Simulation summary

DFT (r2SCAN) predicts that a Ga atom (neighbours O at 1.84, 1.87 and 1.87 Å; H at 1.62 Å; nearest metal Ga at 2.78 Å; 1.62 Å from the defect) at an O vacancy holding one H (charge +1; as H on metal; the missing O was bonded to 1 In and 2 Ga; nearest metals Ga at 1.9 Å, Ga at 2.1 Å, In at 2.2 Å, Ga at 3.6 Å and Ga at 3.6 Å) in amorphous In-Ga oxide (In:Ga = 1:5) (remark: not checked against measurements; a learned potential made the glass; without the cell's charged background, about 0.2 eV higher per unit of positive charge; with the core hole its sign may differ) has an initial-state Ga 1s binding-energy shift (relative to its element's mean in the defect-free film) of 0.26 eV and an initial-state Ga 1s binding-energy shift (relative to the same atom without the defect) of 0.40 eV.